{"formula": "WIr2", "sg": "C2/m, No. 12", "xc": "BEEF-vdW", "E_f [eV atom⁻¹]": -0.22}
{"formula": "Ti4Fe5Ga", "sg": "P4/mmm", "xc": "GGA-PBEsol", "E_f [eV atom⁻¹]": -0.45}
{"formula": "Ca2ScBiO6", "sg": "R-3, No. 148", "xc": "HSE", "E_f [eV atom⁻¹]": -2.51}
{"formula": "MoCoGaC", "sg": "P-6m2, No. 187", "xc": "PET-OMat-S (machine-learned potential)", "E_f [eV atom⁻¹]": -0.08}
{"formula": "FeCoNi4Zn2C2", "sg": "I4/mmm", "xc": "rev-vdW-DF2", "remark": "doubtful: it includes the strain energy of another functional's geometry", "E_f [eV atom⁻¹]": -0.07}
{"formula": "Co6Pt2SiGe3", "sg": "P3m1, No. 156", "xc": "r²SCAN", "remark": "doubtful: it includes the strain energy of another functional's geometry", "E_f [eV atom⁻¹]": -0.10}
{"formula": "Co2NiPd", "sg": "P4/nmm, No. 129", "xc": "GAM", "remark": "doubtful: it includes the strain energy of another functional's geometry", "E_f [eV atom⁻¹]": 0.08}
{"formula": "LiMgSc8Cd2Zn4", "sg": "P2/m, No. 10", "xc": "r²SCAN", "E_f [eV atom⁻¹]": -0.27}
{"formula": "Ag4In3Sn3", "sg": "P2/c, No. 13", "xc": "HSE", "E_f [eV atom⁻¹]": 0.07}
{"formula": "YAg2Ga2", "sg": "I4/mmm, No. 139", "xc": "PET-OMAD-S (machine-learned potential)", "E_f [eV atom⁻¹]": -0.42}
{"formula": "AgSnBi", "sg": "I4mm, No. 107", "xc": "DFT-LDA", "E_f [eV atom⁻¹]": 0.09}
{"formula": "Sn3S2Se4", "sg": "P-3m1", "case": "P-3m1 order with 33% unlike pairs", "xc": "DFT-LDA", "remark": "doubtful: it includes the strain energy of another functional's geometry", "E_f [eV atom⁻¹]": -0.38}
{"formula": "HfSi", "sg": "Fm-3m", "experiment": "HfSi (Pnma): formation enthalpy = -142 kJ/mol (298 K)", "xc": "rSCAN", "remark": "doubtful: it includes the strain energy of another functional's geometry", "E_f [eV atom⁻¹]": -0.63}
{"formula": "Ti2PbN", "sg": "R-3m", "xc": "r2SCAN+SOC", "E_f [eV atom⁻¹]": -1.04}
{"formula": "KAg2SbCl6", "sg": "R3, No. 146", "xc": "DFT-LDA", "remark": "doubtful: it includes the strain energy of another functional's geometry", "E_f [eV atom⁻¹]": -1.03}
{"formula": "Ga2Al4N3As3", "sg": "P3m1, No. 156", "xc": "GGA-PBEsol", "E_f [eV atom⁻¹]": -0.40}
{"formula": "SmS2", "sg": "P4/nmm", "xc": "rVV10", "E_f [eV atom⁻¹]": -1.76}
{"formula": "Li2AuTaSe2S2", "sg": "Fmm2, No. 42", "xc": "PET-MAD-S 1.6 (machine-learned potential)", "E_f [eV atom⁻¹]": -0.95}
{"formula": "PbCdSe2", "sg": "P3m1, No. 156", "xc": "GGA-PBEsol", "E_f [eV atom⁻¹]": -0.42}
{"formula": "HfZr3SiC2", "sg": "Cmcm, No. 63", "xc": "r²SCAN", "E_f [eV atom⁻¹]": -0.93}
{"formula": "Mo2Ir3Au3", "sg": "Pmmn", "xc": "GGA-PBEsol", "E_f [eV atom⁻¹]": 0.04}
{"formula": "NiAs-type NbS", "case": "initial structure: NiAs type", "xc": "DFT-LDA", "E_f [eV atom⁻¹]": -1.24}
{"formula": "Sc2Au4Cd3", "sg": "P-3m1, No. 164", "xc": "PET-MAD-S 1.6 (machine-learned potential)", "E_f [eV atom⁻¹]": -0.53}
{"formula": "Pd7Cd", "sg": "Fm-3m, No. 225", "xc": "PET-MAD-S 1.6 (machine-learned potential)", "E_f [eV atom⁻¹]": -0.16}
{"formula": "TiTaMo2O6", "sg": "R3, No. 146", "xc": "GGA-PBEsol", "E_f [eV atom⁻¹]": -2.18}
{"formula": "Ti4MnAg3", "sg": "P4/mmm, No. 123", "xc": "RPA@PBEsol", "remark": "doubtful: it includes the strain energy of another functional's geometry", "E_f [eV atom⁻¹]": -0.03}
{"formula": "CdTeSe2", "sg": "C2/m, No. 12", "xc": "RPA@r2SCAN", "remark": "doubtful: it includes the strain energy of another functional's geometry", "E_f [eV atom⁻¹]": -0.26}
{"formula": "Ge2SnSe2Te2", "sg": "C2/m, No. 12", "xc": "DFT-LDA", "remark": "doubtful: it includes the strain energy of another functional's geometry", "E_f [eV atom⁻¹]": -0.05}
{"formula": "RuPt2NiAl4", "sg": "Cmmm, No. 65", "xc": "PET-OMat-S (machine-learned potential)", "E_f [eV atom⁻¹]": -0.84}
{"formula": "C2N2O3", "sg": "Pnma, No. 62", "xc": "r2SCAN+D4", "remark": "doubtful: it includes the strain energy of another functional's geometry", "E_f [eV atom⁻¹]": 0.49}
{"formula": "HfFe2In", "sg": "P4/mmm, No. 123", "xc": "MACE-MPA-0 (machine-learned potential)", "E_f [eV atom⁻¹]": -0.03}
{"formula": "K2HgSiTe4", "sg": "I-42m, No. 121", "xc": "r²SCAN", "E_f [eV atom⁻¹]": -0.65}